Simulation summary

tungsten dioxydichloride (WO2Cl2) (space group Pmc21) by optB88-vdW//rev-vdW-DF2 (remark: not checked against measurements; has imaginary modes) => harmonic ΔGf(200 °C) with respect to W(s), O2(g, 1 bar) and Cl2(g, 1 bar) -1.488 eV atom⁻¹, harmonic ΔGf(300 °C) with respect to W(s), O2(g, 1 bar) and Cl2(g, 1 bar) -1.423 eV atom⁻¹, harmonic ΔGf(400 °C) with respect to W(s), O2(g, 1 bar) and Cl2(g, 1 bar) -1.359 eV atom⁻¹
zinc-blende BP (space group F-43m), interstitial Li, charge +1, no free-carrier scattering, 1e20 defects/cm³ by HSE06 (partly with r2SCAN force constants) + T-matrix and Boltzmann transport (remark: the same calculation in r2SCAN missed its lab check on dopants that give free carriers) => lattice thermal conductivity suppression (1 − κL/κL,0) at room temperature 24 %, extra thermal resistivity at room temperature 0.58 m K/kW
SiO2 on Si(001) under 1.5% biaxial tension, Si atom (bonded to 1 H at 1.60 Å and 3 Si at 2.33 to 2.35 Å; bonded to the added H; 7.3 Å into the Si from the interface) at interstitial H (charge +1; 8.2 Å into the Si from the interface) in a stack by HSE06 ΔSCF (remark: atoms' shifts narrowly missed their lab check; one small model of the interface; the frozen core made Si's shifts 12% too large in test molecules) => ΔBE(Si 2p) vs. the interior mean of defect-free Si 1.06 eV
H-terminated Si(100)-(2×1) (one H per dimer atom), etch step (*O)2(*SiH)SiH + HCl(g) → (*O)(*SiH)SiHCl + *OH (HCl breaking the Si-O back bond; O inserted in two of its back bonds), 1.18 nm² cell by HSE06-D3(BJ)//r2SCAN+rVV10 with a ωB97M-V cluster correction (remark: r2SCAN+rVV10 missed its lab check on barriers) => Ea (from the adsorbed state) 0.69 eV, ΔE‡ measured from the separated reactants 0.41 eV, reverse barrier 0.50 eV, overall reaction barrier, taken as the greatest climb from any state to one after it 0.69 eV
bare Ru(0001) surface, ordered monolayer of the thiol C11H22S (R-SH → RS* + ½ H2, R = undec-10-enyl), 4.54 molecules per nm², 2 per cell by BEEF-vdW on rev-vdW-DF2 geometries (remark: this kind of calculation missed its lab check; such changes were mostly too negative) => ΔWF upon coating -1.49 eV
MeCHO adsorbed on dried amorphous SiO2, with strained, exposed Si and 1.4 free OH per nm², coverage 0.69 per nm², reacted: its O on 1 Si, 1 of its C on 1 O, inserted into a surface bond, and in the surface 1 Si-O bond opened by HSE06-D3//r2SCAN+rVV10 (remark: the same calculation in r2SCAN+rVV10 missed its lab check; one small patch, and a learned potential made the glass; the surface is metastable, as it has a lower form; other products may be lower) => adsorption energy of the reacted state relative to the gas-phase molecule (negative if exothermic) -2.45 eV
interstitial H in amorphous In-Sn oxide (In:Sn = 9:1), 153-atom sample no. 5 by r2SCAN (remark: a learned potential made the glass; not checked against measurements; the RPA puts such levels lower in energy; the trap may ionise in a larger cell) => thermodynamic (+1/-1) level measured downwards from the conduction band minimum, with the site optimized separately for each charge state -1.37 eV
H transfer to the surface, SiH3OC(CH3)(CHC(CH3)(O))* → SiH2OC(CH3)(CHC(CH3)(O))* + H*, on Mo(321) by optB88-vdW//rev-vdW-DF2 (remark: the same calculation in rev-vdW-DF2 missed its lab check; it probably has a faster way to split) => transition-state energy relative to the gas-phase reactant -3.77 eV
Ge (Fd-3m) doped with 1.56 at.% substitutional B (6.8×10²⁰ cm⁻³), periodic array of neutral dopants, at the undoped r2SCAN lattice, no spin-orbit coupling, conduction band edge taken at L by LAK on r2SCAN geometries (remark: the same calculation in HSE06 missed its lab check) => shift of the absorption onset to higher energy on adding as many holes to the rigid bands of the undoped host 0.589 eV, rigid-band m*_opt of the dopant-free host at matched hole concentration 0.296 m_0, unscreened plasma energy of the undoped host in the rigid-band approximation at the same hole concentration 1.78 eV
tetragonal (P42/nmc) ZrO2 with Gd on 3.12% of the cation sites and F on 1.56% of the anion sites, stress-free, one quasi-random Zr31GdO63F cell by HSE06 (remark: the same calculation in r2SCAN+rVV10 missed its lab check) => average low-frequency dielectric constant at constant strain 56.1, minimum principal value of the static relative permittivity tensor at fixed strain 18.7, middle eigenvalue of the static dielectric tensor at fixed strain 71.1, greatest principal value of the static relative permittivity tensor at zero strain change 78.5
clean Cu(111) surface, reaction [C6H5N]H* + RuO4 → [C6H5N]ORuO2(OH)* at a full inhibitor layer of aniline (bound by aniline → C6H6N* + ½ H2; 5.4 per nm²), less one molecule per cell,, 1.48 nm² cell, gas at 10 Pa by transition-state theory on optB88-vdW//r2SCAN+rVV10 (remark: not checked against measurements; the adsorbed precursor is ionized, so this holds only at about one per cell; with estimated vibrations) => log10 of net reaction events per site per second at 150 °C, disregarding competing reactions -2.5, log10 of net reaction events per site per second at 250 °C, disregarding competing reactions -1.9, log10 of net reaction events per site per second at 350 °C, disregarding competing reactions -1.4
the gas-phase dissociation InCl2(NH3) → InCl(NH3) + Cl by r2SCAN-D4//ωB97X-D3(BJ) (remark: not checked against measurements) => bond dissociation energy at 0 K 2.49 eV
clean (100)-oriented TiN surface, reaction [C8H10N]* + Ru(EtCp)2 → EtCp* + [C8H10N]Ru(EtCp)* (Ru(EtCp)2 = bis(ethylcyclopentadienyl)ruthenium) at a full inhibitor layer of N,N-dimethylaniline (bound by PhNMe2 → C8H10N* + ½ H2; 2.2 per nm²), 1.78 nm² cell, gas at 10 Pa by transition-state theory on optB88-vdW//r2SCAN+rVV10 (remark: not checked against measurements; from a constrained structure, not a true saddle; its electronic state is in doubt; the final products' energy is unknown; with estimated vibrations) => log10 of net reaction events per site per second at 150 °C, disregarding competing reactions -71.4, log10 of net reaction events per site per second at 250 °C, disregarding competing reactions -58.0, log10 of net reaction events per site per second at 350 °C, disregarding competing reactions -48.8
amorphous indium-gallium oxide (1:2 In:Ga), Ga atom (bonded to 5 O; to 4 O without the defect; 2.50 Å from the defect) at interstitial H (charge -1; as a hydroxyl; nearest metals Ga at 2.5 Å, In at 2.6 Å, Ga at 2.6 Å, In at 2.8 Å and Ga at 2.9 Å) by r2SCAN (remark: not checked against measurements; a learned potential made the glass; metals trap two of the electrons, and in HSE06 such forms are almost never as stable as charge +1; includes a lasting rearrangement of the glass; without the cell's charged background, about 0.2 eV higher per unit of positive charge; with the core hole its sign may differ) => initial-state gallium 1s core-electron binding energy minus its mean value in the film without defects 0.15 eV, initial-state Ga 1s core-level shift (CLS) from the same atom's binding energy in the pristine structure -0.18 eV
a-InGaZnO4, O atom (bonded to 1 In, 1 Ga and 1 Zn; 2.82 Å from the defect) at interstitial H (charge -1; as a hydroxyl; nearest metals Zn at 2.4 Å, Ga at 2.5 Å, Ga at 2.5 Å, In at 2.7 Å and Zn at 3.2 Å) by HSE06 on r2SCAN geometries (remark: such values missed their lab check; a learned potential made the glass; metals trap two of the electrons, and in HSE06 such forms are almost never as stable as charge +1; includes a lasting rearrangement of the glass) => ¹⁷O NMR quadrupolar coupling parameter C_Q 5.33 MHz
α-GeSe (space group Pnma), Sn on Ge's site by HSE06 => r_min(Sn–Se), charge state q = 0 2.72 Å, displacement of Sn from the lattice site in charge state 0 0.19 Å